Computed values

When RuB in P63/mmc is calculated with SevenNet-l3i5 (machine-learned potential), the E_form is -0.21 eV/atom.
When Cs2ThIBr5 in I4mm is calculated with PBEsol, the E_form is -1.91 eV/atom.
When Ti2W in I4/mmm is calculated with SevenNet-l3i5 (machine-learned potential), the E_form is -0.18 eV/atom.
We ran PET-MAD-S 1.6 (machine-learned potential) on Y2Pt2In3 in C2/m and found that its E_form is -0.95 eV/atom.
When Mg4YPt5 in P4/mmm is calculated with r2SCAN, the E_form is -0.94 eV/atom.
When ScIrO4 in P21/c is calculated with PBEsol, the E_form is -1.94 eV/atom.
When MnFeAu8Zn6 in I4/mmm is calculated with MACE-MPA-0 (machine-learned potential), the E_form is -0.14 eV/atom.
When TbPtP in P-6m2 is calculated with r2SCAN, the E_form is -1.49 eV/atom.
We ran r2SCAN-L on Sc2SbSe in Pnma (remark: doubtful: it includes the strain energy of another functional's geometry) and found that its E_form is -1.41 eV/atom.
As measured, Sc2O3 (Ia-3) has a formation enthalpy of -1908 kJ/mol, or -3.9557 eV/atom. We ran LDA on cubic Sc2O3 in Ia-3 (remark: doubtful: it includes the strain energy of another functional's geometry) and found that its E_form is -3.95 eV/atom.
When Au5Ag4 in I4/mmm is calculated with r2SCAN+D4, the E_form is -0.07 eV/atom.
When InGaSSe2 in R3m is calculated with vdW-DF2, the E_form is -0.58 eV/atom.